{"formula": "ZrPtS2Se2", "sg": "Pm", "case": "sheet, 1 layer", "xc": "MS2", "remark": "doubtful: it includes the strain energy of another functional's geometry", "formation energy [eV per atom]": -0.90}